formula, symmetry, system, functional, remark, result
"free-standing HfO2 slab (parent phase: monoclinic P21/c, orientation: (001), cation layers: 6)", -, "2×1 cell, bare, doped with 2 Al for Hf and 1 O vacancy per 53 Å² cell, dopants in the outermost cation layer", r2SCAN+rVV10, not checked against measurements, mean effective coordination number (ECoN) of Al 4.3; average bond length around aluminum 1.833 angstrom; average Bader effective charge of Al 2.49 e; min. Al–Al pair distance 3.71 angstrom; d_min(Al–V_O) 2.55 angstrom; average bond vector change in regions remote from the dopants 0.01 angstrom
β-Ga2O3, C2/m, "vacancy of O, on the O site with 3 Ga neighbours at a mean 1.87 Å, net spin 1 μB at charge +1 and 0 μB at charge 0, in a metastable form at charge +1", DD-r2SCAN, "one charge is never the lowest (negative U); the host also self-traps holes; such barriers missed their lab check, and real ones can be far lower", "hole capture barrier Eb (classical, CCD, initial charge state q = 0) 0.54 eV; Marcus barrier for hole capture in charge state 0 0.33 eV"